Simulation summary

## ordered In<sub>0.75</sub>Ga<sub>0.25</sub>Te in No. 2, (010) face, 7.0 Å thick layer
PBEsol results
DOS within ~0.2 eV of E<sub>F</sub>: 0.434 states/eV per atom

## wurtzite zinc oxide, (10-10) face, 8.4 Å thick layer
LDA results
remark: doubtful: it includes the strain energy of another functional's geometry
E<sub>surf</sub>: 1.25 J/m^2

## NbMo<sub>2</sub>S<sub>6</sub> in No. 8
vdW-DF results
remark: doubtful
DOS within ~0.4 eV of E<sub>F</sub>: 0.335 states/eV per atom

## Li<sub>2</sub>Al<sub>2</sub>SeS<sub>3</sub> in Pm
MACE-MPA-0 (machine-learned potential) results
average volume per atom: 21.1 Å3/atom